First-principles data

compound; space group; case; functional; remark; result
InGaAl2O6; R3; neutral Al vacancy (site 1 of 2), 40-atom cell; DFT (PBE); -; "mean outward relaxation of the nearest neighbours around the defect 0.219 Å; largest displacement magnitude among host-lattice atoms 0.282 Å"
Ge2SeTe; Pmc21; -; rev-vdW-DF2; -; volume per atom 26 Å^3/atom
NiCo5Pt8Fe2; I-42m, tetragonal; -; SevenNet-l3i5 (machine-learned potential); -; volume per atom 13 Å^3/atom
Pb3S2Se; I4/mmm, tetragonal; iodine incorporated on the sulfur sublattice (IS), substitution level 1/10; DFT (PBEsol); -; ΔE_sub 0.4 eV
GeSi5N8; Pm, monoclinic; neutral vacant nitrogen site (VN) (site 5 of 8), 28 atoms/cell; hybrid DFT (HSE06); -; "calculated largest energy gap near the Fermi level 2.055 eV; calculated highest occupied to lowest unoccupied eigenvalue gap 0.000 eV"
Al5CuNbTi; P4/mmm, tetragonal; tantalum incorporated on the niobium sublattice (TaNb), substitution level 1/4; LAK; -; DOS near EF (about ±0.4 eV) 0.624 states/eV per atom
MoWSe2Te2; P3m1, trigonal; neutral molybdenum-on-tellurium antisite defect (MoTe) (next to 3 W), supercell size: 24 atoms, reference: pure elements; DFT (PBE); doubtful: it includes the strain energy of another functional's geometry; E_f 3.8 eV
HAlS2; -; nanosheet; HSE06@PBE; -; electron affinity (EA) 3.1 eV
ZnMgO2(0 1 0); Pmc21, orthorhombic; t_film = 5.6 Å; DFT (PBEsol); -; electron affinity (EA) 3.4 eV
PdFeMnSi(1 1 0); F-43m, cubic; t_film = 4.1 Å; MACE-MPA-0 (machine-learned potential); -; surface formation energy 1.3 J/m²
Ga2InN3; P3m1, trigonal; germanium incorporated on the indium sublattice (GeIn) (site 1 of 2), substitution level 1/6; MACE-MPA-0 (machine-learned potential); -; ΔE_sub -1.1 eV
W4Se7Te; P3m1, trigonal; neutral vacant tungsten site (VW) (site 3 of 4), 36 atoms/cell; DFT-LDA; doubtful; "total magnetization of the cell 0.177 μ_B; highest spin moment of any atom 0.028 μ_B"
Sn2Cu12SiGe; Fmm2, orthorhombic; -; rSCAN; doubtful: it includes the strain energy of another functional's geometry; ΔHf 0.0 eV/atom
Zr2LaNaO6; Imm2, orthorhombic; -; DFT (PBEsol); -; ΔHf -3.3 eV/atom
CuAsN2; I-42d, tetragonal; -; PBE+D3(BJ); -; calculated highest occupied to lowest unoccupied eigenvalue gap 0.020 eV
Pb5Se2Te3(0 1 0); C2/m, monoclinic; t_film = 6.3 Å; revPBE; doubtful: it includes the strain energy of another functional's geometry; surface formation energy 0.1 J/m²
Pt2KSe3; R-3m, rhombohedral; copper incorporated on the platinum sublattice (CuPt) (6-fold site), substitution level 1/8; DFT (PBE); -; "unit-cell parameter a 7.516 Å; c 19.66 Å; ⟨dNN⟩ (dopant site, 6-fold coordination) 2.549 Å; ΔV/V (per-atom volumes) -0.603 %"
bcc In(1 1 0); -; t_film = 10.5 Å; DFT (r2SCAN); doubtful; DOS near EF (about ±0.2 eV) 0.496 states/eV per atom
NiFeB2(0 1 0); Pmc21, orthorhombic; t_film = 7.8 Å; DFT-LDA; doubtful; DOS near EF (about ±0.2 eV) 0.752 states/eV per atom
CaN2(1 0 0); I4/mmm, tetragonal; t_film = 5.3 Å; DFT-LDA; -; DOS near EF (about ±0.2 eV) 0.609 states/eV per atom
Ge3Si; P63mc; under -1.6% of biaxial strain in the (0001) plane; PBE0; -; "calculated largest energy gap near the Fermi level 1.490 eV; calculated highest occupied to lowest unoccupied eigenvalue gap 1.490 eV"
B3P2N; Cmc21, orthorhombic; oxygen incorporated on the phosphorus sublattice (OP), substitution level 1/16; DFT (PBE); -; "total magnetization of the cell 0.999 μ_B; highest spin moment of any atom 0.263 μ_B"
HfSiO4(1 0 0); I-4m2, tetragonal; t_film = 3.7 Å; HSE06@PBE; -; ionisation energy 8.6 eV
ZnSiN2(11-20); R3m, rhombohedral; t_film = 9.3 Å; PW91; -; electron affinity (EA) 4.1 eV